Calculated properties

Crystal  Symmetry  Case  Functional  Remark  Result
monoclinic ZrO<sub>2</sub>  P2<sub>1</sub>/c, No. 14  Si-Ca pair (Si<sub>Zr</sub>–Ca<sub>Zr</sub>), charge -1, spin 1/2, about C1 symmetry, nucleus: Zr with 7 O at 2.07 to 2.26 Å, 2.26 Å from the atom with the most spin  r²SCAN on HSE06 geometries  this charge is never the stable one; the isotropic part is numerically unsure by about 3 MHz; the isotropic part lacks core polarization; in a test radical the isotropic part was over 25% off the all-electron value  isotropic component of the ⁹¹Zr hyperfine tensor 10.5 MHz
otherwise clean GaN(10-10) surface  -  reaction SiH4(g) + NH2* → NH(SiH3)* + H2(g) (exchange with a surface group; the molecule's Si atom gives one of its own H atoms to the leaving group, and takes the surface's) at a surface Ga atom, H adsorbed on a neighbouring N atom, 1.32 nm² slab cell  rev-vdW-DF2//r²SCAN+rVV10  not checked against measurements; other bonds change too; the reference surface relaxed to a lower form; the surface rearranged as it relaxed  overall reaction energy, from separated reactants to separated products -1.30 eV; energy change from separated reactants to products still adsorbed on the surface -1.37 eV; product desorption energy 0.07 eV
amorphous indium zinc oxide with an atomic In:Zn ratio of 5:1  -  O atom (bonded to 3 In; 3.74 Å from the defect) at interstitial H (charge +1; as a hydroxyl; nearest metals Zn at 2.4 Å, In at 2.7 Å, In at 2.8 Å, In at 3.0 Å and In at 3.5 Å)  LAK on r²SCAN geometries  such values missed their lab check; a learned potential made the glass  ¹⁷O quadrupolar coupling constant C_Q 4.98 MHz
initially bare CoSi2(111), ending in a Si-Co-Si trilayer, after adsorbing 8.2 Br per nm²  -  reaction HBr(g) → Br(surface) + 1/2 H2(g), 1.10 nm² cell  rev-vdW-DF2//r²SCAN+rVV10  not checked against measurements  mean differential reaction energy over the range from zero to this coverage -1.24 eV
SiCl<sub>4</sub>(ads) → SiCl<sub>3</sub>(ads) + Cl(ads) on tetragonal MoSi<sub>2</sub>(112) (Si termination, Si precoverage 16.9 nm⁻²)  -  1.24 nm² surface supercell  rev-vdW-DF2  this method missed its lab check on clean surfaces' barriers; the surface itself rearranges; the layer rearranges into a lower form than its reference; the layer has a lower arrangement that the search missed; counts from the reactant's rearranged layer; DFT didn't follow the whole path  activation energy from the adsorbed reactant 0.39 eV
CuAu-I ordered InGaAs<sub>2</sub>  -  vacancy-Sn pair (V<sub>As</sub>–Sn<sub>In</sub>), In and Ga in alternate (001) planes (the real alloy is mostly random), charge 0, atom: In with 3 As at 2.71 to 2.93 Å, 1 Ga at 2.90 Å and 1 Sn at 3.23 Å, 1.8 Å from the defect  HSE06 ΔSCF on r²SCAN geometries  such values missed their lab check, which had only other elements; one k-point can split like atoms by about 0.3 eV  ΔBE(In 3d) vs. defect-free bulk -0.06 eV
the reaction CH3CH(CH3)NCCH3* → CH3C(CH3)NCCH3* + H* on Al/Cu-terminated θ-CuAl2(101)  -  -  r²SCAN+rVV10//rev-vdW-DF2  not checked against measurements  reaction energy for separately adsorbed reactants and products 0.79 eV
aqueous cleavage of the Si-O bond of SiH2(SiH3)-OH (a cluster model of silicon) by acid hydrolysis with H3O⁺  -  3 additional explicit water molecules, 1 M etchant, associative mechanism  ωB97M-V/SMD//B3LYP-D4  this method missed its lab check; probably too high, as the hydronium must stay beside the bond  electronic energy ΔE of the prereaction complex referenced to the free reactants -30.5 kJ mol⁻¹; electronic energy of the first transition state (Si–O bond formation with hydrogen transfer) with respect to the isolated reactants -1.9 kJ mol⁻¹; E<sub>el</sub>(adduct intermediate) − E<sub>el</sub>(separated reactants) -12.5 kJ mol⁻¹; electronic energy of TS2 (Si-O bond cleavage and H transfer) relative to the separated reactants -6.3 kJ mol⁻¹; E<sub>el</sub>(product complex) − E<sub>el</sub>(separated reactants) -30.2 kJ mol⁻¹
amorphous Ga-Zn oxide (Ga:Zn = 1:1)  -  Zn atom (bonded to 3 O; to 4 O without the defect; 2.41 Å from the defect) at an O vacancy holding one H (charge +1; as H on metal; the missing O was bonded to 2 Ga and 2 Zn; nearest metals Ga at 1.8 Å, Ga at 2.1 Å, Zn at 2.4 Å, Zn at 2.4 Å and Zn at 3.5 Å)  LAK on r²SCAN geometries  such values missed their lab check; a learned potential made the glass  ⁶⁷Zn quadrupole coupling constant (C_Q) 54.1 MHz
MgZn<sub>3</sub>Se<sub>4</sub>  P-43m, No. 215  O interstitial defect (O<sub>i</sub>), atomically ordered alloy  r2SCAN  -  Bader charge on O for defect charge state q = +1 -1.17 e; Bader charge on O for defect charge state q = 0 -1.20 e; Bader charge on O for defect charge state q = -2 -1.41 e
reaction Al(EtCp)Cl* → Al(EtCp)* + Cl* on Al-terminated Ni2Al3(10-11)  -  -  optB88-vdW//rev-vdW-DF2  the same calculation in rev-vdW-DF2 missed its lab check  activation energy from the adsorbed reactant 0.20 eV
Mo diffusion along the coincidence interface of Ru(0001) with Ti-terminated TiN(111)  -  near-coincidence 16:13 cell, rotated through 13.9°, TiN layer under 0.3% and 0.3% in-plane strain  PBEsol  the same calculation in r2SCAN missed its lab check; an idealized interface  migration energy of the Mo–vacancy pair on Ru sites along [2-1-10] 2.69 eV; migration energy of the Mo–vacancy pair on Ru sites along [01-10] 2.69 eV
amorphous indium zinc oxide with an atomic In:Zn ratio of 1:3  -  O atom (bonded to 1 In and 3 Zn; 3.61 Å from the defect) at an O vacancy with one H 2.5 Å away (charge -1; as H on metal; the missing O was bonded to 1 In and 3 Zn; the metals nearest to the vacant site are Zn at 1.5 Å, Zn at 1.7 Å, In at 2.1 Å, Zn at 2.1 Å and Zn at 3.1 Å)  LAK on r²SCAN geometries  such values missed their lab check; a learned potential made the glass; it may ionize in a larger cell; metals trap two of the electrons, and in HSE06 such forms are almost never as stable as charge +1  ¹⁷O quadrupolar coupling constant C_Q 2.91 MHz
gaseous FeI(CO)  -  name: carbonyliodoiron  binary-encounter-Bethe (BEB) theory on G0W0 levels//ωB97X-D3(BJ)  not checked against measurements  k<sub>ion</sub> (Maxwellian electrons, k<sub>BT</sub> = 2 eV) 6.7e-16 m³/s; k<sub>ion</sub> (Maxwellian electrons, k<sub>BT</sub> = 3 eV) 4.2e-15 m³/s; k<sub>ion</sub> (Maxwellian electrons, k<sub>BT</sub> = 5 eV) 2.2e-14 m³/s; k<sub>ion</sub> (Maxwellian electrons, k<sub>BT</sub> = 10 eV) 9.5e-14 m³/s
cubic La<sub>2</sub>O<sub>3</sub>  -  Nb substituting for La (Nb<sub>La</sub>), 24d Wyckoff site with 6 oxygen neighbors, average site–O distance 2.45 Å  r²SCAN with HSE06 band edges  a charge may not be stable; such peaks were too low in GaN  luminescence band maximum for radiative capture of a hole by the defect with charge +1 2.94 eV
vacancy on an O site with 2 Y taking the place of 2 neighbouring Hf near the monoclinic HfO<sub>2</sub>(001)/a-SiO<sub>2</sub> interface  -  0.7 Å from interface 1 in m-HfO<sub>2</sub>  HSE06  one site in one model  net spin moment, q = 0 0.00 μB
gaseous SiH2F(NsBu2)  -  name: (di-sec-butylamino)fluorosilane  binary-encounter-Bethe (BEB) theory on G0W0 levels//ωB97X-D3(BJ)  not checked against measurements  k<sub>ion</sub> (Maxwellian electrons, k<sub>BT</sub> = 2 eV) 5.2e-16 m³/s; k<sub>ion</sub> (Maxwellian electrons, k<sub>BT</sub> = 3 eV) 4.7e-15 m³/s; k<sub>ion</sub> (Maxwellian electrons, k<sub>BT</sub> = 5 eV) 3.4e-14 m³/s; k<sub>ion</sub> (Maxwellian electrons, k<sub>BT</sub> = 10 eV) 1.9e-13 m³/s
gas-phase dissociation GeMe3(dmp)⁺ (rearranged) → GeMe2(dmp)⁺ + CH3  -  dmp: 3-dimethylaminopropyl  ωB97M-V//ωB97X-D3(BJ)  not checked against measurements  dissociation energy at 0 K 0.20 eV
fluorinated α-Al2O3(0001), with 15.3 F per nm²  -  ligand transfer F* + B(CH3)3 → CH3* + BF(CH3)2, which hands CH3 to a top Al atom (originally bonded to 3 O and 3 F), 1.37 nm² cell  r²SCAN+rVV10  not checked against measurements; a surface atom is also pulled from its site; the product has a lower form  net reaction energy including product desorption, relative to the separated reactants 2.71 eV; E<sub>des</sub> of the gaseous product 0.65 eV
bare (111)-oriented rhodium surface  -  reacted MeSH (split into CH3S (on Rh) and H (on Rh)), surface coverage 1.01 nm⁻²  r²SCAN on r²SCAN+rVV10 geometries  other products may be lower  WF after adsorption 4.26 eV
2H-MoS2 (P63/mmc) with F on 1% of the S sites (3.7×10²⁰ cm⁻³)  -  bulk layered crystal, periodic array of neutral dopants, at the undoped r2SCAN+rVV10 lattice, site symmetry m, no spin-orbit coupling  TASK on r²SCAN+rVV10 geometries  not checked against measurements; another form is close in energy, and other methods may prefer it; the conduction band edge is ill-defined  doping-induced shift of the lowest sublevel of the split conduction band edge (majority spin) -0.066 eV; spectral weight of the lowest level arising from conduction-band-edge splitting in the majority-spin channel 20 %; change in energy on doping of the second-lowest component of the split majority-spin conduction band edge -0.022 eV; w<sub>2</sub> of the split conduction band minimum (majority spin) 31 %; doping shift of the third-lowest level of the split conduction-band edge in the majority-spin channel 0.023 eV; w<sub>3</sub> of the split conduction band minimum (majority spin) 33 %
α-cristobalite SiO2(101) with 4.9 single silanols per nm²  -  band of the bend of OH bonded to Si (mixed with the motion of the slab's own bonds; the lower in wavenumber of 2 such; 2 modes per cell) at the reacting site after the step O-SiMe3* + ZrCl4 → O-ZrCl3* + SiMe3Cl (earlier: SiMe3(NMe2) binds at O-H and loses NMe2 as HNMe2), 1.6 nm² cell  r²SCAN+rVV10  the product may have lower forms; less sure, as it couples to atoms that were held  fraction of the band's vibrational character from the assigned motion 65 %
amorphous 4:1:1 indium-gallium-zinc oxide  -  O atom (bonded to 3 In; 2.83 Å from the defect) at an O vacancy (charge +2; the missing O was bonded to 2 In and 1 Ga; nearest metals In at 2.5 Å, Ga at 2.6 Å, In at 2.6 Å, In at 3.2 Å and In at 3.5 Å)  HSE06 on r²SCAN geometries  such values missed their lab check; a learned potential made the glass  ¹⁷O quadrupolar coupling constant C_Q 5.08 MHz
aqueous reaction of water with the Sc<sub>2</sub>O<sub>3</sub> model cluster Sc(OH)<sub>2</sub>(H<sub>2</sub>O)-OSc(OH)<sub>2</sub>(H<sub>2</sub>O) that breaks the Sc–O bond  -  hydrolysis in pure water, 3 additional explicit water molecules  ωB97M-V/SMD//B3LYP-D4  this method missed its lab check; the metal has fewer neighbors than in many solids, so may react far more easily than its film; the metal may hold too few waters; ωB97M-V's barriers on metals are below measured ones; forms with a further bridge, which can be much lower, were left out  maximum Gibbs energy rise from the reactants or any minimum to a later transition state at 25 °C 38.5 kJ mol⁻¹; log₁₀(k<sub>TST</sub>/s⁻¹) per bond (pure H₂O, 25 °C) 6.0
the reaction Si3H8* + F* → SiH3SiH2SiH2* + HF* on Si-terminated C54-TiSi2(111) precovered with 13.2 F per nm²  -  1.36 nm² cell  harmonic transition-state theory on optB88-vdW//rev-vdW-DF2  the same calculation in rev-vdW-DF2 missed its lab check on clean surfaces' barriers; the surface itself rearranges; the layer rearranges into a lower form than its reference; it may split as it lands; the layer has a lower arrangement that the search missed; the barrier may be too high, as the path starts above the reactants' lowest state; the search may have missed a lower arrangement of the layer; may include a further rebuilding of the surface; the layer is metastable; may be too fast, as any rise to the separated fragments isn't counted  common logarithm of the rate constant of the forward reaction in s⁻¹ per site, at 200 °C and unit coverages -16.1; common logarithm of the rate constant of the forward reaction in s⁻¹ per site, at 300 °C and unit coverages -11.2; common logarithm of the rate constant of the forward reaction in s⁻¹ per site, at 400 °C and unit coverages -7.8
In–N bond cleavage in In(OH)<sub>2</sub>(H<sub>2</sub>O)-NHIn(OH)<sub>2</sub>(H<sub>2</sub>O) (a cluster model of InN) by HCl in aqueous solution  -  microsolvated by 3 additional H2O, c(preassociated etchant) = 1 mol/L, entering ligand first adds to the metal center  ωB97M-V/SMD//B3LYP-D4  this method missed its lab check; includes the metal's uptake of water; the metal may hold too few waters; forms with a further bridge, which can be much lower, were left out  ΔG<sub>RC</sub> relative to isolated reactants (T = 25 °C) -96.4 kJ mol⁻¹; first transition-state free energy referenced to the reactants at infinite separation (indium–chlorine bond formation, 25 °C) -77.1 kJ mol⁻¹; relative free energy of the pre-cleavage intermediate carrying a new non-aqua ligand on the metal (25 °C, sum of isolated reactants set to zero) -113.5 kJ mol⁻¹; Gibbs energy of the In–N cleavage/H-transfer transition state TS2 at 25 °C relative to the reactants at infinite separation -52.9 kJ mol⁻¹; ΔG of the product complex vs. separated reactants (25 °C) -126.9 kJ mol⁻¹
O-deficient site (V_O) with added H close to the a-ZrO<sub>2</sub>/a-Al<sub>2</sub>O<sub>3</sub> interface  -  0.1 Å from interface 1 on the amorphous Al<sub>2</sub>O<sub>3</sub> side  HISS  one site in one model; the defect moves or rebonds away from this site; a lower structure may be missing; the passivant doesn't stay bonded at the defect; a nearby site is lower; a lower state of another sort isn't counted; includes a wider rearrangement of the stack; not checked against measurements  E<sub>bind</sub> of H (isolated-atom reference, positive = stable against loss of the atom), same charge +2 with and without the atom 0.21 eV
amorphous Ga-Zn oxide (Ga:Zn = 5:1)  -  Ga atom (with a share of the trapped electrons; neighbours O at 1.92, 1.95 and 2.04 Å; nearest metal Ga at 2.52 Å; 1.59 Å from the defect) at an O vacancy (charge 0; the missing O was bonded to 2 Ga and 1 Zn; nearest metals Ga at 1.2 Å, Ga at 1.6 Å, Zn at 2.5 Å, Ga at 3.1 Å and Ga at 3.3 Å)  LAK ΔSCF on r²SCAN geometries  not checked against measurements; a learned potential made the glass  E<sub>B</sub>(Ga 2p) − ⟨E<sub>B</sub>(Ga 2p, defect-free film)⟩ -0.03 eV
amorphous In-Ga oxide (In:Ga = 1:2)  -  O atom (bonded to 1 In and 2 Ga; 3.85 Å from the defect) at an O vacancy (charge +2; the missing O was bonded to 2 In and 1 Ga; nearest metals In at 2.1 Å, Ga at 2.2 Å, In at 2.5 Å, In at 2.9 Å and In at 3.1 Å)  LAK on r²SCAN geometries  such values missed their lab check; a learned potential made the glass; includes a lasting rearrangement of the glass  ¹⁷O quadrupolar coupling constant C_Q 3.75 MHz
excess Rh atom in non-crystalline La<sub>2</sub>O<sub>3</sub>  -  q = +2, E<sub>F</sub> = E<sub>g</sub>/2 above the VBM, average of the lowest-energy sites of all cells  r²SCAN+rVV10 on r²SCAN geometries  not checked against measurements; a learned potential made the glass; the glass settled further in some cells  E<sub>sol</sub> (ref. bulk Rh) 1.42 eV; solution energy relative to a free Rh atom -4.36 eV
clean RuO<sub>2</sub>(110) surface  -  ordered monolayer of the carboxylic acid C19H38O2 (R-COOH → RCOO* + H*, R = octadecyl, H* on a surface anion), molecules packed at 3.4 per nm², 2 to a cell  r²SCAN+rVV10 on rev-vdW-DF2 geometries  not checked against measurements; r2SCAN+rVV10's magnetism here may be an artefact  work function Φ of the uncoated substrate 5.62 eV
reaction Ir(CH2CHCHCH2)(Cp)* → Ir(cyclo[CCHCHCHCH])(CH2CHCHCH2)* + H* on Ir(211) precovered with 5.5 H per nm²  -  1.82 nm² surface supercell  optB88-vdW//rev-vdW-DF2  the same calculation in rev-vdW-DF2 missed its lab check on clean surfaces' barriers  activation energy from the adsorbed reactant 0.87 eV; transition-state energy relative to the gas-phase reactant -2.42 eV; change in apparent activation energy relative to the clean surface, both measured from the gas phase 1.52 eV